Calculated properties

compound  case  functional  remark  defect segregation energy with respect to bulk TiSi<sub>2</sub> (negative = bound) [eV]
diffusion of the pair of substitutional Zn and a vacancy on Si sites along the (131) twin boundary in C54 TiSi2  a < b < c  GGA-PBEsol  not checked against measurements  -1.67